DFT results

ωB97X-D3(BJ) gives gaseous LuF3⁻ (doublet, anion of: lutetium trifluoride) an ω_harm (mode 1 of 6, numbered by increasing wavenumber) of 128 cm^-1, an ω_harm (mode 2 of 6, numbered by increasing wavenumber) of 136 cm^-1, an ω_harm (mode 3 of 6, numbered by increasing wavenumber) of 140 cm^-1, an ω_harm (mode 4 of 6, numbered by increasing wavenumber) of 499 cm^-1, an ω_harm (mode 5 of 6, numbered by increasing wavenumber) of 500 cm^-1 and an ω_harm (mode 6 of 6, numbered by increasing wavenumber) of 522 cm^-1.
As measured, Si (Fd-3m) has a defect level above the valence band of 0.28 eV (for Mo, donor, interstitial). DD-r2SCAN predicts that the Moᵢ defect in diamond cubic silicon (in its lowest form at each charge) has a charge-state transition level (+/0) referenced to the VBM of 0.26 eV, a shift per unit pressure of the (+1/0) defect level measured from the valence band edge, ET − EV of -14 meV/GPa and a d(EC − ET)/dp, +1/0 level of -3 meV/GPa.
r2SCAN with a full core hole gives an O atom (neighbours Ga at 1.88 Å (which has 5 O), Ga at 2.02 Å (5 O), In at 2.20 Å (6 O), In at 2.23 Å (5 O)) in amorphous In-Ga-O with In:Ga = 1:1 (defect-free, quenched sample 2, 1 eV broadening, energy scale calibrated to ZnO's measured peak) (remark: not checked against measurements; a learned potential made the glass) an oxygen K-edge photoabsorption cross section at peak 1 of 3 of 1.15 Mb, an O K-edge absorption cross section at the 2nd of 3 peaks of 1.04 Mb and an O K-edge XANES peak cross-section (peak 3 of 3) of 0.83 Mb.
r2SCAN-D4//ωB97X-D3(BJ) gives the gas-phase dissociative electron attachment e⁻ + AsHMe2 → AsMe2⁻ + H (remark: not checked against measurements) a thermodynamic threshold energy at 0 K of 2.40 eV.
LAK ΔSCF on r2SCAN geometries gives an O atom (neighbours In at 2.06 Å (which has 5 O), Zn at 2.07 Å (4 O), In at 2.13 Å (5 O), In at 2.30 Å (6 O); 2.76 Å from the defect) at interstitial H (charge -1; as H on metal; nearest metals Zn at 1.7 Å, Zn at 1.8 Å, In at 2.4 Å, In at 3.2 Å and Ga at 3.2 Å) in amorphous In-Ga-Zn-O (In:Ga:Zn = 4:2:3) (remark: not checked against measurements; a learned potential made the glass; usually not the lowest form at this charge; includes a lasting rearrangement of the glass; without the cell's charged background, about 0.2 eV higher per unit of positive charge) an O 1s XPS binding energy shift vs. the mean over O atoms in the defect-free film of -0.40 eV.
harmonic transition-state theory on r2SCAN+rVV10//rev-vdW-DF2 gives cyclo[C(CH₂CH₃)(O)CHCHCHCHCH]* + * → cyclo[C(CH₂CH₃)(O)CCHCHCHCH]* + H* over Mo(321) (remark: the same calculation in rev-vdW-DF2 missed its lab check on barriers) a log10 k_fwd (s⁻¹) at 200 °C of 4.6, a log10 k_fwd (s⁻¹) at 300 °C of 6.1, a log10 k_fwd (s⁻¹) at 400 °C of 7.2 and a log10 kb (s⁻¹ per site, unit coverages) at 300 °C of 2.1.
rev-vdW-DF2//r2SCAN+rVV10 predicts that the reaction [C4H10O3Si]H* + Ru(EtCp)2 → [C4H10O3Si]Ru(EtCp)* + EtCpH (Ru(EtCp)2 = bis(ethylcyclopentadienyl)ruthenium) at a full inhibitor layer of butyltrihydroxysilane (bound by Si(nBu)(OH)3 → SiC4H11O3* + H*; 2.8 per nm²), less one molecule per cell, on methylated a-SiO₂ representing SiOCH, with surface densities of 2.8 nm⁻² for Si-CH₃ and 1.4 nm⁻² for OH (1.45 nm² cell) (remark: not checked against measurements; an unconfirmed saddle; one patch of a glass that a learned potential made; the slab may have a lower form) has a ΔETS (vs. separated reactants) of 1.02 eV and an activation barrier from the adsorbed state of 1.83 eV.
vdW-DF2 predicts that (2,4-dimethylpentadienyl)(ethylcyclopentadienyl)ruthenium adsorbed on bare Co(0001) (coverage 0.68 per nm², intact) (remark: the same calculation in r2SCAN+rVV10 missed its lab check; partly dissociated, with a bond stretched by over 18%; at best metastable, as a reacted form is lower in r2SCAN+rVV10) has a binding energy to the surface (negative if bound) of -0.12 eV.
HSE06 (relaxed in HSE06) gives O interstitial in amorphous In-Zn-O (In:Zn = 1:1) (at a site where it rests at charge 0 as a peroxide ion, with O bonded to Zn at 2.12 Å, In at 2.19 Å, and O bonded to In at 2.25 Å, In at 2.34 Å, In at 2.55 Å) (remark: a learned potential made the glass; not checked against measurements, and a related check on crystals missed; one site in one model; includes a lasting rearrangement of the glass) an effective electron–electron correlation energy U of -1.04 eV.
ωB97M-V/C-PCM//B3LYP-D4 gives the Ge(GeH₃)(OH)₂-H + HO₂⁻ reaction (aqueous Ge–H oxidation, Ge cluster model) (3 further explicit waters, etchant at 1 mol/L, multistep oxidation) (remark: this method missed its lab check; probably too high, as this functional overestimates saddles with a long O-O bond) a G_rel of TS2 (H–O formation, Ge–H and O–O scission, 25 °C, zero at isolated reactants) of 94.5 kJ/mol.
PBEsol on r2SCAN+rVV10 geometries predicts that anatase TiO₂ (112) (bulk I41/amd, free-standing slab, 6 cation layers) (with 1 × (O added as a peroxide) on each face per 29 Å² cell) (remark: not checked against measurements) has a surface formation energy (mean of both faces, relative to the crystal and free O2 at 0 K) of 1.0 J/m², a ΔE per O added as peroxide (from bare film + O₂, ΔE < 0 favourable) of 0.203 eV and a magnitude of the vacuum potential step across the slab of 0.01 eV.
PBEsol + harmonic transition-state theory on rescaled r2SCAN geometries and vibrations gives oxygen hopping between interstitial positions in TiAl (titanium aluminide) (space group P4/mmm) (in the fastest direction, nearly isotropic, under 1 bar each of H2O and H2, as if the solution stayed dilute and no compound formed) (remark: not checked against measurements; run without spin, though r2SCAN would give the crystal moments; a lower path may have been missed; reaching this path from the most stable site may cost more; beyond the dilute limit, so only a formal value) a log₁₀[Φ/(atoms m⁻¹ s⁻¹)] at 100 °C of 21.2, a log₁₀[Φ/(atoms m⁻¹ s⁻¹)] at 400 °C of 20.9 and a log₁₀[Φ/(atoms m⁻¹ s⁻¹)] at 800 °C of 21.0.
harmonic transition-state theory on rev-vdW-DF2 gives the reaction WBr4* → WBr3* + Br* on Si-terminated tetragonal WSi2(112) (remark: this method missed its lab check on barriers; the saddle has no imaginary mode on a rigid slab; the saddle is mainly another motion than the bond's breaking; further bonds break past the saddle) a log10 kb (s⁻¹ per site, unit coverages) at 300 °C of -6.1.
HSE06-D3(BJ)//r2SCAN+rVV10 with a CCSD(T) cluster correction gives the reaction Si2H6(g) → SiH3* + SiH3* (dissociative adsorption) at the two atoms of one dimer (bare Si and bare Si) on Si(001)-(2×1) with H on the surrounding sites and one C atom in the nearest non-bonded equivalent top-layer site (2.36 nm² cell) (remark: not checked against measurements) a reactant adsorption energy (negative if bound) of -0.38 eV and an E(product) − E(separated reactants) of -2.68 eV.
r2SCAN-D4//ωB97X-D3(BJ) predicts that gaseous AlBrI2 (name: bromodiiodoaluminium) (remark: not checked against measurements) has a vertical electron affinity of 0.43 eV, an adiabatic electron affinity (AEA) of 1.81 eV and an E(neutral) − E(anion) at the anion's equilibrium geometry of 2.75 eV.
r2SCAN with a full core hole gives an O atom (neighbours Ga at 1.84 Å (which has 3 O), In at 2.13 Å (6 O), In at 2.15 Å (6 O); 3.07 Å from the defect) at an O vacancy (charge 0; the missing O was bonded to 1 In, 1 Ga and 1 Zn; nearest metals Zn at 1.5 Å, Ga at 1.7 Å, In at 2.1 Å, Ga at 2.9 Å and Zn at 3.5 Å) in amorphous In-Ga-Zn-O (In:Ga:Zn = 2:1:1) (1 eV broadening, energy scale calibrated to ZnO's measured peak) (remark: such values missed their lab check; a learned potential made the glass) an E_onset (O K-edge, σ = 0.25 Mb) of 531.52 eV, a spectral centroid Ec of the oxygen K-edge absorption in the range 528 to 548 eV of 538.73 eV, an oxygen K-edge absorption peak energy (1st of 4 peaks) of 533.2 eV, an O K-edge NEXAFS peak energy (2nd peak out of 4) of 536.1 eV, an energy of the 3rd of 4 peaks in the O K-edge XAS spectrum of 538.9 eV and an energy of the 4th of 4 peaks in the oxygen K-edge X-ray absorption spectrum of 545.4 eV.
ωB97M-V//ωB97X-D3(BJ) gives the gas-phase reaction e + Cu(O₂CH)₂ → Cu(O₂CH) + O₂CH⁺ + 2e with rearrangement of the cation (remark: not checked against measurements) a thermodynamic threshold energy at 0 K of 10.98 eV.
HISS predicts that nitrogen substituting for oxygen in amorphous indium gallium oxide with In:Ga = 2:1 (at an O site originally bonded to Ga at 1.90 Å, In at 2.03 Å, In at 2.18 Å) (remark: a learned potential made the glass; not checked against measurements, and a related check on crystals missed; a single hole may be bound too weakly; one site in one model) has a donor ionization energy (+/0) of 0.75 eV, a charge-state transition level (0/-) under the CBM of 0.25 eV, a charge-state transition level (+/0) referenced to the VBM of 2.62 eV and an acceptor ionization energy (0/-) of 3.12 eV.
harmonic transition-state theory on RPBE//rev-vdW-DF2 predicts that the reaction Hhfac* → hfac* + H* on Ir(111) (Hhfac: hexafluoroacetylacetone (enol), hfac: hexafluoroacetylacetonate) (remark: the reactant is unbound in this method, so this means little) has a log10 k_fwd (s⁻¹) at 200 °C of 8.7, a log10 k_fwd (s⁻¹) at 300 °C of 9.5 and a log10 k_fwd (s⁻¹) at 400 °C of 10.2.
HSE06 on r2SCAN geometries gives a Zn atom (bonded to 4 O; 3.43 Å from the defect) at interstitial H (charge +1; as a hydroxyl; nearest metals Ga at 2.5 Å, In at 2.7 Å, In at 2.7 Å, In at 2.8 Å and Zn at 3.1 Å) in low-density a-InGaZnO₄ model with ρ = 5.53 g·cm⁻³ (remark: such values missed their lab check; a learned potential made the glass) a ⁶⁷Zn quadrupolar coupling constant C_Q of 25.4 MHz.
ωB97M(2)//PBE0-D3(BJ) predicts that the gas-phase reaction Ca(OEt)2 → Ca(OEt) + OEt (remark: not checked against measurements) has a bond strength as the dissociation enthalpy at T = 298 K of 390.3 kJ/mol.
HSE06 hybrid DFT predicts that fluorine substituting for oxygen in amorphous gallium zinc oxide with Ga:Zn = 2:1 (at an O site originally bonded to Ga at 1.84 Å, Ga at 1.86 Å, Ga at 1.87 Å, Fermi level at the conduction band minimum, against ½F2 and ½O2) (remark: a learned potential made the glass; not checked against measurements; one site in one model) has a charged-state formation energy (q = +1) of 0.64 eV.
transition-state theory on ωB97M-V//r2SCAN+rVV10 gives the reaction Ge2H6 → GeH2(GeH3)* + H* (opening one of the surface's Si-Ge bonds) on hydrogen-passivated Si₀.₅Ge₀.₅(100)-(2×1) surface with a single H on every dimer atom (1.22 nm² cell, gas at 10 Pa) (remark: r2SCAN+rVV10 missed its lab check on sticking probabilities; one random arrangement of the alloy; with estimated vibrations) a base-10 logarithm of the per-site net rate in s⁻¹ at 150 °C, assuming no competing reactions of -19.7, a base-10 logarithm of the per-site net rate in s⁻¹ at 250 °C, assuming no competing reactions of -15.8, a base-10 logarithm of the per-site net rate in s⁻¹ at 350 °C, assuming no competing reactions of -13.0 and a base-10 logarithm of the per-site net rate in s⁻¹ at 450 °C, assuming no competing reactions of -11.1.
r2SCAN meta-GGA gives P on Si's site next to interstitial H in beta-Si3N4 (space group P63/m) (charge -2, C1 symmetry, local vibrational mode: the highest of 2, mainly a stretch of N-H) (remark: the neighbours' giving way would lower it by roughly 3%) an anharmonic fundamental wavenumber without mode coupling of 3127 cm^-1, an anharmonic v = 0 → 2 transition wavenumber of 6044 cm^-1, an anharmonic fundamental ν01 after H → D isotopic substitution of 2326 cm^-1, a hydrogen-to-deuterium ratio of anharmonic vibrational wavenumbers of 1.344 and a relative anharmonic correction to the harmonic frequency of -5.9 %.